Crystal & Space group & System & Method & Remark & Result \\
\hline
hydroxylated α-Al₂O₃(0001) with 5.1 terminal and 5.1 bridging OH per nm² & - & etch step *Al + *OH + HI(g) → *Al-I + H2O(g) (HI turning OH into H2O), simulation cell of 1.37 nm² & r2SCAN+rVV10 & the saddle covers only a later part of the step; the saddle may be that of another motion; charges from the smooth valence density & Bader charge on the reacting Al in the TS 2.48 e; Bader charge on the reacting O in the TS -1.43 e; Bader charge on the reacting I in the TS -0.64 e; Bader charge on the reacting H in the TS 0.64 e \\
anatase (titanium dioxide) & - & Cr incorporated on the Ti sublattice, charge -1, spin 3/2, about D2d symmetry, nucleus: Cr with 6 O at 1.97 to 1.98 Å, part of the defect and with the most spin & r2SCAN on HSE06 geometries & not checked against measurements & CQ(⁵³Cr) 3.72 MHz \\
gallium antimonide (GaSb) & - & Ti incorporated on the Ga sublattice, total spin moment of 1 μB in the 0 charge state and 2 μB in the -1 charge state & DD-r2SCAN + one-dimensional multiphonon theory with HSE06 coupling & other routes probably dominate; such values missed their lab check badly, and real capture can be far faster & direct NMP electron capture cross section, 300 K, charge state 0 7e-19 cm² \\
Zn_5/θ-TaN(0001):NH (1 ML, on the next N sites) & - & minimum-energy configuration found, non-reacted with the surface & GGA-PBEsol & the same calculation in r2SCAN+rVV10 missed its lab check; a larger cell may hold a lower, longer shape; an idealized termination & energy gain per atom on clustering of isolated adatoms (positive if clustering is favorable) 0.45 eV; energy cost of splitting off one atom as an isolated adatom 0.70 eV; formation energy per atom with respect to bulk metal 1.00 eV; energy released per atom on forming the adsorbed cluster from free gas-phase atoms (positive if exothermic) 0.58 eV \\
gaseous Co(vtms)(CO)(NO) & - & name: carbonyl(nitrosyl)(vinyltrimethylsilane)cobalt & binary-encounter-Bethe (BEB) theory on Hartree-Fock orbitals with an ωB97M-V threshold & not checked against measurements; its ionization threshold is unsure; Hartree-Fock's electronic state differs from DFT's, so it's rougher; spin-contaminated & maximum total ionisation cross section by electron impact 24.0 Å²; incident electron energy at maximum ionization cross section 86 eV \\
platinum (Pt) & Fm-3m & S interstitial migration, exposed to S₂ at 1 bar, extrapolated from infinite dilution, ignoring compound formation & r2SCAN + harmonic transition-state theory & not checked against measurements; run without spin, though r2SCAN would give the crystal moments; the small cell strains the interstitial, raising its energy; the small cell strains the saddle, raising its energy & base-10 logarithm of the permeability in atoms per meter per second at 100 °C -20.9; base-10 logarithm of the permeability in atoms per meter per second at 400 °C -3.8; base-10 logarithm of the permeability in atoms per meter per second at 800 °C 4.1 \\
F2 adsorbed on GaN(0001), with OH on three in four of the top Ga atoms and H2O on the rest & - & coverage 0.95 per nm², intact & r2SCAN+rVV10 & the slab has an unscreened polarization field; the surface is metastable, as it has a lower form; at best metastable, as a reacted form is lower in r2SCAN+rVV10 & smallest H-acceptor separation among surface-donated O-H···F hydrogen bonds 1.96 angstrom; largest change in d(F–F) from the free to the adsorbed molecule 0.177 angstrom \\
entrance-channel complex of the gas-phase BBr₂CH₃ + Al(CH₃)₃ → BBr(CH₃)₂ + Al(CH₃)₂Br exchange reaction & - & S = 0 & r2SCAN-D4//ωB97X-D3(BJ) & not checked against measurements & ΔH_298 with respect to the isolated reactants -35.0 kJ/mol \\
bare Ru(0001) surface & - & band of the scissor of NH2 bonded to two Ru (one mode per cell) at the reacting site before the step NH2* → NH* + H* (earlier: NH2 is adsorbed alone), in-plane cell area of 1.0 nm² & GGA-PBEsol & such values missed their lab check in r2SCAN+rVV10 & band position (harmonic approximation) 1472 1/cm \\
bare Cu(111) & - & Ta atom (in C8H24N4Ta; bonded to 4 N, and to Cu of the surface) of the adsorbed product of the step Ta(NMe2)5 → Ta(NMe2)4* + NMe2*, coverage 1.14 per nm² & PBEsol ΔSCF on r2SCAN+rVV10 geometries & not checked against measurements; the product may have lower forms; less sure for a transition metal in a compound & core-level Ta 4f7/2 binding-energy shift (relative to Ta bonded to 5 N in gaseous Ta(NMe2)5, after adding the adsorbate-free surface's work function) 0.62 eV \\
amorphous indium gallium zinc oxide with an atomic ratio of In:Ga:Zn = 3:1:1 & - & O atom (bonded to 3 In and 1 Zn; 3.02 Å from the defect) at an O vacancy (charge 0; the missing O was bonded to 3 In and 1 Zn; nearest metals In at 2.0 Å, In at 2.1 Å, Zn at 2.5 Å, In at 2.7 Å and Zn at 2.9 Å) & r²SCAN & not checked against measurements; a learned potential made the glass; it may ionize in a larger cell; with the core hole its sign may differ & initial-state O 1s core-level binding energy shift relative to the O average in the defect-free film -0.06 eV; O 1s BE shift (initial state only, same atom, defective minus pristine) 0.08 eV \\
monoclinic hafnium oxide & - & C–Si complex (C_O–Si_Hf), O site, CN = 3 (Hf), d_avg = 2.08 Å, M = 1 μB (q = +3), 0 μB (q = +2) & HISS & it has rearranged away from the named sites; this method missed its lab check & (3+/2+) thermodynamic transition level above the valence band edge 3.29 eV; (3+/2+) thermodynamic transition level below the conduction band edge 3.28 eV \\